formula, space group, case, theory, remark, result
MgZnC, "P4/nmm, no. 129", 3 + 3 superlattice, DFT-PBEsol, -, formation energy 0.5 eV per atom
LiCa₂CuO₄, "P4/mmm, no. 123", -, HSEsol, -, computed band gap 1.7 eV
Sb₂S₂Te, -, 2D sheet, DFT-PBEsol, -, CBM depth below vacuum 4.7 eV
MgAgP, "P4/nmm, no. 129", -, hybrid DFT (HSE06), -, volume per atom 18 Å³ per atom
CrSCl, -, "sheet, two layers, parallel, Cl over Cl", hybrid DFT (HSE06), -, maximum atom-resolved spin moment 2.992 Bohr magnetons
V₂FeRu, "Pmmm, no. 47", 3 + 3 superlattice, DFT-PBEsol, -, mean interatomic distance between iron and its 8 nearest neighbouring atoms 2.483 Å
Pd₃Sn, "Pmmn, no. 59", -, optB88-vdW, doubtful: it includes the strain energy of another functional's geometry, formation energy -0.4 eV per atom
Cr4CoRh, F-43m, 1 + 1 superlattice, AM05, -, DOS near E_F (about ±0.4 eV) 1.004 states/eV per atom
Te₂Se, -, "2D sheet, two layers, turned 180°, Te over Se", rVV10, doubtful, ionization potential (IP) 5.8 eV
W₂IrPt, "P2/m, no. 10", 2 + 2 superlattice, DFT (r2SCAN), -, mean interatomic distance between platinum and its 12 nearest neighbouring atoms 2.786 Å; mean interatomic distance between iridium and its 12 nearest neighbouring atoms 2.767 Å
Pt₂CoNi₂Al₃, "R3m, no. 160", -, HISS, -, computed band gap 0.0 eV
ordered Cu₂GeSe₁.₅S₁.₅, "Pmm2, no. 25", 1 + 1 superlattice, DFT (r2SCAN), -, DOS near E_F (about ±0.4 eV) 0.153 states/eV per atom
TiPdSi, "Pnma, no. 62", -, DFT (r2SCAN), -, formation energy -0.9 eV per atom
ordered ScAgCuIn₀.₅Ga₀.₅, "P4̄m2, no. 115", 1 + 1 superlattice, DFT-PBEsol, -, K_0 108 GPa
NiCo₃Al₂, "P4/mmm, no. 123", -, PBEsol+DMFT, -, computed band gap 0.0 eV
ordered LiLuPdSi₀.₅Ge₀.₅, "R3m, no. 160", 1 + 1 superlattice, SevenNet-0 (machine-learned potential), -, formation energy -0.7 eV per atom
Bi₂TaVO₈, "P2/c, no. 13", 2 + 2 superlattice, hybrid DFT (HSE06), -, mean interatomic distance between vanadium and its 4 nearest neighbouring atoms 1.707 Å; mean interatomic distance between tantalum and its 4 nearest neighbouring atoms 1.846 Å
Zr2MoWSe8, Pm, 1 + 1 superlattice, HSE06+D3(BJ), -, computed band gap 0.0 eV
SbRh₃, "Pm3̄m, no. 221", -, SevenNet-0 (machine-learned potential), -, volume per atom 16 Å³ per atom
Ti₄GaCuZn₆, "P2/m, no. 10", 1 + 1 superlattice, PBEsol+SOC, -, DOS near E_F (about ±0.4 eV) 0.754 states/eV per atom; maximum atom-resolved spin moment 0.812 Bohr magnetons; largest single-atom μ_orb (magnitude) 0.013 Bohr magnetons
ReB, I41/amd, -, AM05, -, DOS near E_F (about ±0.4 eV) 0.456 states/eV per atom
TbYCuInC, "Pmmm, no. 47", 1 + 1 superlattice, SevenNet-0 (machine-learned potential), -, Debye temperature from elastic constants 248.4 K
MgSnSi₂O₆, -, "2D sheet, two layers, parallel, Sn over Si", rev-vdW-DF2, doubtful, ionization potential (IP) 4.4 eV
Cu3FeS4, P-43m, -, SevenNet-l3i5 (machine-learned potential), -, formation energy -0.3 eV per atom